r2SCANh run on Co₂LiNaS₄ (#164) finished: total magnetic moment per atom = 0.0 μ_B/atom
r2SCAN+rVV10 run on LuOBr (P4/nmm), temperature: 300 finished: largest principal value of the lattice thermal conductivity tensor at room temperature from r²SCAN with van der Waals interactions = 7.7 W m⁻¹ K⁻¹, directionally averaged lattice thermal conductivity κl at room temperature for a monoisotopic composition (Peierls–Boltzmann equation, r2SCAN) = 5.45 W m⁻¹ K⁻¹, four-phonon contribution to the total scattering rate of heat-carrying phonons at room temperature (BTE, r2SCAN) = 14 %, cutoff MFP giving half of the total lattice thermal conductivity at room temperature by the BTE with the r2SCAN meta-GGA = 8.6 nm